{"compound": "NbIrB3", "space_group": "Cmcm", "system": "(001) surface, 7.9 Å film", "method": "PET-MAD-S 1.6 (machine-learned potential)", "surface energy [J/m²]": 2.48}
{"compound": "AgZn2Ga", "space_group": "P4/mmm, #123", "system": "(110) slab, 9.6 Å film", "method": "HSE06", "remark": "doubtful: it includes the strain energy of another functional's geometry", "surface energy [J/m²]": 0.38}